amorphous In-Ga oxide (In:Ga = 1:2), O atom (bonded to 1 In and 2 Ga; 2.64 Å from the defect) at interstitial H (charge -1; as H on metal; nearest metals Ga at 1.7 Å, Ga at 1.9 Å, In at 3.3 Å, Ga at 3.4 Å and Ga at 3.4 Å) / HSE06 on r2SCAN geometries (remark: such values missed their lab check; a learned potential made the glass; usually not the lowest form at this charge) / electric quadrupole coupling constant C_Q of the O-17 nucleus: 5.16 MHz
amorphous GaZnO_x (Ga/Zn = 5/1), O atom (bonded to 2 Ga and 1 Zn; 3.99 Å from the defect) at interstitial H (charge +1; as a hydroxyl; nearest metals Ga at 2.4 Å, Zn at 2.6 Å, Ga at 2.6 Å, Zn at 3.1 Å and Ga at 3.1 Å) / LAK on r2SCAN geometries (remark: such values missed their lab check; a learned potential made the glass; includes a lasting rearrangement of the glass) / electric quadrupole coupling constant C_Q of the O-17 nucleus: 6.11 MHz
amorphous indium gallium zinc oxide with an atomic ratio of In:Ga:Zn = 1:4:1, O atom (bonded to 1 In, 1 Ga and 1 Zn; 3.09 Å from the defect) at an O vacancy holding one H (charge +1; as H on metal; the missing O was bonded to 2 Ga and 1 Zn; nearest metals Zn at 1.6 Å, Ga at 1.7 Å, Ga at 3.1 Å, Ga at 3.1 Å and Ga at 3.3 Å) / r2SCAN (remark: such values missed their lab check; a learned potential made the glass) / electric quadrupole coupling constant C_Q of the O-17 nucleus: 4.84 MHz / quadrupolar asymmetry parameter η_Q: 0.54
a-InGaZnO4 at a low density of 5.53 g/cm³, O atom (bonded to 1 In and 2 Ga; 2.53 Å from the defect) at an O vacancy (charge 0; the missing O was bonded to 2 In and 2 Ga; nearest metals Ga at 1.8 Å, In at 1.9 Å, Ga at 2.4 Å, In at 2.6 Å and Ga at 3.4 Å) / HSE06 on r2SCAN geometries (remark: such values missed their lab check; a learned potential made the glass) / electric quadrupole coupling constant C_Q of the O-17 nucleus: 4.56 MHz
amorphous GaZnO_x (Ga/Zn = 1/1), O atom (bonded to 3 Ga; 3.66 Å from the defect) at an O vacancy (charge 0; the missing O was bonded to 3 Ga; nearest metals Ga at 1.5 Å, Ga at 1.9 Å, Ga at 2.1 Å, Zn at 3.2 Å and Zn at 3.6 Å) / LAK on r2SCAN geometries (remark: such values missed their lab check; a learned potential made the glass; includes a lasting rearrangement of the glass) / electric quadrupole coupling constant C_Q of the O-17 nucleus: 5.32 MHz